Ga3Si6N11 (space group P-62m, No. 189)
functional: DFT-r2SCAN
volume: 12.3 Å³/atom